We ran HSE06 on r2SCAN geometries on an O atom (bonded to 1 In and 3 Zn at 2.00 to 2.12 Å) in indium zinc oxide (amorphous, 1 In per 3 Zn) (pristine, quenched model 4) (remark: such values missed their lab check; a learned potential made the glass; the sign means little, as η is near 1) and found that its nuclear quadrupole coupling constant C_Q of ¹⁷O is 1.39 MHz.